beta-PbF2 (111), ligand transfer F* + SiHCl(CH3)2 → Cl* + SiHF(CH3)2, which hands Cl to a top Pb atom (originally bonded to 7 F), 1.35 nm² supercell by r2SCAN+rVV10 (remark: may include a rearrangement of the surface; other bonds change too) => equilibrium length of the newly formed Cl-Pb bond in the optimized product structure 3.05 Å